ordered GaSbTe0.5S1.5Se in P1, cell parameters taken from Ga2Al2TeS3Se2 by PBEsol -> lowest optical-branch frequency at the BZ center (negative for an imaginary mode) 30.99 cm-1